First-principles data

ScFeAl (Amm2, orthorhombic) was studied in r²SCAN, where its formation energy equals -0.37 eV per atom. Within r²SCAN, Sc₆Sn₂Sb (P6̄2m, hexagonal) is found to have a ρλ along the worst axis of 41.6 ×10⁻¹⁶ Ω m² and a transport spin polarisation of 8 %. SrY₂F₈ (C2, monoclinic) was studied in r²SCAN, where its occupation n_4d per Y atom equals 0.9, its occupied Y 4d band center relative to the valence band maximum equals -2.61 eV, its occupation n_2p per F atom equals 5.6 and its occupied F 2p band center relative to the valence band maximum equals -1.79 eV. Within r2SCAN+U+rVV10, CoCl₂·2H₂O (C2/m, monoclinic) is found to have an occupation n_3d per Co atom of 7.2, an occupied Co 3d band center relative to the valence band maximum of -2.49 eV, an occupation n_2p per O atom of 5.1, an occupied O 2p band center relative to the valence band maximum of -4.77 eV, an occupation n_1s per H atom of 0.4 and an occupied H 1s band center relative to the valence band maximum of -7.55 eV.